Simulation summary

compound  space group  functional  polycrystalline transverse sound velocity [km s⁻¹]  elastic Debye temperature θ_D [K]
ordered KLi2As0.5Sb0.5  Pmm2  HISS  2.264  253.9
Mg2ZrO4  C2/m  PBEsol  3.976  565.1
InAlB2N4  Pm  PBEsol  4.966  791.8
ordered Cd0.5Hg0.5S0.25Se0.25Te0.5  Cmm2  PBEsol  1.413  152.0